At the DFT-PBEsol level, Nb2Pd (Fmmm) shows an electronic density of states near the Fermi level (within about 0.4 eV) of 0.747 states/eV per atom.